r2SCAN+rVV10 gives Cs<sub>2</sub>Te<sub>5</sub> (Cmcm) (at 300 K) an upper cut-off frequency enclosing 50% of the integrated spectral thermal conductivity κ(ω) of 24 1/cm and an upper cut-off frequency enclosing 90% of the integrated spectral thermal conductivity κ(ω) of 62 1/cm.

r2SCAN + SOC gives Bi<sub>2</sub>Se<sub>3</sub> (P2<sub>1</sub>/m) (remark: The undoped crystal's own electrons and holes change the coefficient by 10 μV/K or more up to 10¹⁹ per cm³ at 600 K and up to 10²⁰ at 900 K, and the second set's often at heavier doping and lower temperature too. Those values, of which some even have their sign reversed, hang on the gap, and on giving electrons and holes the same relaxation time. r2SCAN usually makes a gap too narrow. HSE06 gives these bands a gap of 0.62 eV) an undoped Seebeck coefficient along the third-best conducting direction at room temperature of -679 μV/K, an undoped Seebeck coefficient along the third-best conducting direction at 600 K of -302 μV/K and an undoped Seebeck coefficient along the third-best conducting direction at 900 K of -168 μV/K.

r2SCAN+rVV10 gives BiBa<sub>3</sub>O<sub>3</sub>Cl<sub>3</sub> (Pnma) (at 300 K) a cubic anharmonicity of the forces at classical thermal amplitudes as a percentage of the harmonic term of 20, a percent of heat-carrying phonon scattering due to four-phonon processes of 9 and a tunnelling contribution as a percentage of thermal conductivity of 20.

r2SCAN gives BaTi2O5 (C2) (remark: signs depend on the cell's orientation) a frequency-doubling coefficient d<sub>22</sub> of 9.87 pm/V, a frequency-doubling coefficient d<sub>16</sub> of 2.89 pm/V, a frequency-doubling coefficient d<sub>23</sub> of 2.44 pm/V and a frequency-doubling coefficient d<sub>14</sub> of 0.17 pm/V.

r2SCAN gives TaNdO<sub>4</sub> (C2/c) a highest infrared-active longitudinal optical mode frequency of 831 1/cm.

r2SCAN+rVV10 predicts that Al<sub>2</sub>MgTe<sub>4</sub> (I-4) has a Mg RMS displacement per axis at 298 K of 0.132 Å, an Al RMS displacement per axis at 298 K of 0.117 Å and a Te RMS displacement per axis at 298 K of 0.117 Å.

r2SCAN + SOC gives conduction electrons in marcasite-type FeP<sub>2</sub> (Pnnm) (remark: The undoped crystal's own electrons and holes change the coefficient by 10 μV/K or more up to 10¹⁸ per cm³ at 600 K and up to 10²⁰ at 900 K, and the second set's often at heavier doping and lower temperature too. Those values hang on the gap, and on giving electrons and holes the same relaxation time. r2SCAN usually makes a gap too narrow. HSE06 gives these bands a gap of 1.54 eV) a maximum S²σ/τ at room temperature of 11 ×10¹⁰ W/(m K² s), a maximum S²σ/τ at 600 K of 32 ×10¹⁰ W/(m K² s) and a maximum S²σ/τ at 900 K of 58 ×10¹⁰ W/(m K² s).

r2SCAN+U+rVV10 predicts that KFeBr3 (Pnma) has an average self-force constant of K of 28 N/m, an average self-force constant of Fe of 80 N/m and an average self-force constant of Br of 59 N/m.

r2SCAN+rVV10 gives CaSrS<sub>2</sub> (R-3m) (remark: without LO-TO splitting) a highest optical phonon frequency at Γ of 263 1/cm.

r2SCAN gives Ga<sub>3</sub>Na<sub>4</sub>Ge<sub>3</sub>O<sub>12</sub>Cl sodalite (at 600 K) a median free path ℓ of the phonons that carry heat of 25 nm, a median v<sub>g</sub> of heat-carrying phonons of 2.3 km s⁻¹ and a median relaxation time of heat-carrying phonons of 9.0 ps.

r2SCAN+rVV10 and r2SCAN predicts that Ga<sub>2</sub>SbAs (I-42d) has a stiffness matrix element C<sub>11</sub> of 103 GPa, a stiffness matrix element C<sub>12</sub> of 45.4 GPa, a stiffness matrix element C<sub>13</sub> of 45.8 GPa, a stiffness matrix element C<sub>33</sub> of 102 GPa, a stiffness matrix element C<sub>44</sub> of 51.8 GPa and a stiffness matrix element C<sub>66</sub> of 51.3 GPa.

r2SCAN+rVV10 gives Cu2HgSnSe4 (Pmn21) (at 300 K) an upper cut-off frequency enclosing 50% of the integrated spectral thermal conductivity κ(ω) of 22 1/cm and an upper cut-off frequency enclosing 90% of the integrated spectral thermal conductivity κ(ω) of 84 1/cm.